gas-phase formation of Pt(CH₃)Cl(CO)₂ and Al(CH₃)Cl₂ from Pt(CH₃)₂(CO)₂ and AlCl₃ via ligand exchange by ωB97M-V//ωB97X-D3(BJ) (remark: not checked against measurements; the saddle lies below the separated products) → enthalpy of activation at 298 K (singlet pathway, from separated reactants) 0.7 kJ mol⁻¹
a shorted capacitor of wurtzite Al0.67Sc0.33N (0001) between Pt(111) electrodes, 8 cation planes thick, ordered alloy with zigzag chains of the rarer cation, fcc Pt strained to fit the film, abrupt single-domain model, with 1/3 H added for each outermost cation at its top interface, polarized toward the top interface, planes counted from the interface that the polarization points away from by r2SCAN+rVV10 (remark: not checked against measurements) → layer-projected DOS at the Fermi energy, cation layer 1 0.021 per eV per cation, layer-projected DOS at the Fermi energy, cation layer 2 0.0027 per eV per cation, layer-projected DOS at the Fermi energy, cation layer 3 0.00032 per eV per cation, layer-projected DOS at the Fermi energy, cation layer 4 7.7e-05 per eV per cation, layer-projected DOS at the Fermi energy, cation layer 5 0.00021 per eV per cation, layer-projected DOS at the Fermi energy, cation layer 6 0.00065 per eV per cation
gallium nitride (GaN), point defect Ge_N, charge +1, spin 1, about C3v symmetry, nucleus: Ga with 4 N at 1.94 to 1.97 Å, 3.69 Å from the atom with the most spin, mean of 6 alike by hybrid DFT (HSE06) (remark: the isotropic part lacks core polarization) → smallest-magnitude principal value of the ⁶⁹Ga hyperfine tensor -3.71 MHz, intermediate-magnitude principal value of the ⁶⁹Ga hyperfine tensor -4.24 MHz, ⁶⁹Ga A-tensor eigenvalue of largest magnitude -4.66 MHz
PZT 50/50 (Pb₂ZrTiO₆) (R3m, rhombohedral), vanadium at the zirconium position by hybrid DFT (HSE06) → nearest-neighbor V-O distance (charge state -2) 2.09 Å, V off-site displacement, q = -2 0.14 Å, nearest-neighbor V-O distance (charge state -3) 2.08 Å, V off-site displacement, q = -3 0.14 Å
perovskite LaScO3, (001) film at 0% biaxial strain, space group Pnma, pseudocubic axes a ≤ b, single domain at 0 K and fixed strain by r2SCAN+rVV10 with PBEsol's Born charges and ε∞ (remark: not checked against measurements) → isotropic average of the static dielectric tensor 29.7, out-of-plane static dielectric constant 29.7, a-axis static dielectric constant 29.5, b-axis static dielectric constant 30.1, static dielectric constant along c 29.7
purple plague (AuAl₂) (Fm3̄m, cubic), O substituting for Au in an off-center position by r2SCAN + defect scattering theory (remark: not checked against measurements; spin-orbit coupling would change it) → specific residual resistivity (dilute limit) 15.2 μΩ cm per at.%
gas-phase reaction Al(iPr-amd)I2 → Al(CH3CH(CH3)NC(CH3)NCHCH3)I2 + CH3, iPr-amd: N,N'-diisopropylacetamidinate by r2SCAN-D4//PBE0-D3(BJ) (remark: not checked against measurements) → enthalpy change for the reaction at 298 K 286.4 kJ mol⁻¹
rearranged, initially bare β-Si₃N₄(0001) with 1.3 N/nm² each replaced by 3 F, reaction N(surface) + 3 HF(g) → 3 F(surface) + NH3(g), 1.50 nm² supercell by r2SCAN+rVV10 (remark: not checked against measurements; a rebuilt layer, which a real surface needn't reach; its edge-sharing tetrahedra may be unusually reactive) → mean ΔE_rxn from zero up to this coverage -8.91 eV, mean reaction energy between 0.7 nm⁻² and this coverage -9.49 eV
bare ruthenium(0001), reaction Ru(EtCp)2 → C14H17Ru* + H* (by C-H scission; Ru(EtCp)2 = bis(ethylcyclopentadienyl)ruthenium) at a full inhibitor layer of 3-hexyne (bound by hexyne → C6H9* + ½ H2; 3.2 per nm²), less one molecule per cell,, surface cell area 1.57 nm² by r2SCAN+rVV10 → length of the reacting C–H bond in the transition-state structure 1.55 Å, length of the reacting H–Ru bond in the transition-state structure 1.71 Å, length of the reacting C–Ru bond in the transition-state structure 2.29 Å
bare α-Al2O3(0001), surface Al atom (bonded to 3 O, and to C and Al of the adsorbate; 0.4 Å above the adsorbate-free surface's top heavy atom) beside intact adsorbed AlEt3, coverage 0.73 per nm² by PBEsol ΔSCF on r2SCAN+rVV10 geometries (remark: its lab check passed, but had no case like this; at best metastable, as a reacted form is lower) → XPS chemical shift of Al 2p3/2 from the substrate component -0.49 eV
chlorine interstitial (Cl_i) in amorphous In-Zn oxide with In:Zn = 5:1, at a site where it rests at charge -1 as a chloride ion, with Cl bonded to In at 2.48 Å, Zn at 2.78 Å, In at 2.83 Å, Fermi level at the conduction band minimum, against ½Cl2 by HISS (remark: a learned potential made the glass; not checked against measurements; one site in one model) → defect formation energy E^f[X^q] for q = -1 -1.98 eV
gas-phase dissociative electron attachment e⁻ + SnHMe → SnH + CH3⁻ by B2GP-PLYP-D3(BJ)//ωB97X-D3(BJ) (remark: not checked against measurements) → thermochemical threshold Eth(0 K) 2.31 eV